Calculated properties

PBEsol gives silicon carbide (SiC) (R3̄m) a VRH shear modulus G of 160.8 GPa, an aggregate Young's modulus Y (VRH) of 380.1 GPa, an elastic stiffness coefficient c11 of 468.4 GPa, an elastic stiffness coefficient c12 of 80.34 GPa and an elastic stiffness coefficient c13 of 48.03 GPa. Experimentally, SiC (mixed 4H and 6H, P63mc) has a Young's modulus of 435 GPa (ceramic, 1.5 wt% C added, about 0.6 wt% O in powder). Experimentally, SiC (phase not stated) has a shear modulus of 192 GPa.